Calculated properties

Task: estimate the DFT (PBEsol) result for InGaAs2 (P3m1) (3 + 3 superlattice).
Answer: Debye temperature (elastic) 266.2 K

Q: What does MACE-MPA-0 (machine-learned potential) give for GePSbZn (Cc)?
A: The Debye temperature (elastic) is 263.0 K.

Task: estimate the MACE-MPA-0 (machine-learned potential) result for K6OSeS (P3m1) (1 + 1 superlattice).
Answer: Debye temperature (elastic) 249.0 K

Task: estimate the MACE-MPA-0 (machine-learned potential) result for SrLiCuO2 (Imma) (1 + 1 superlattice).
Answer: Debye temperature (elastic) 370.5 K